## In diffusion along the Σ9 (221)[1-10] symmetric tilt grain boundary in fcc Cu
DFT (PBEsol) results
remark: the same calculation in r2SCAN missed its lab check; may depend on the cell's width
diffusion barrier of the In_CuV_Cu pair along [11-4]: 1.32 eV
migration energy of the In interstitial or interstitialcy along [11-4]: 0.76 eV